## Sc3HF2Br3I3 (space group Cm)
B3LYP results
remark: doubtful: it includes the strain energy of another functional's geometry
E_mix (ref. ScHBrI and ScFBrI, both R3m): -4.947 meV atom⁻¹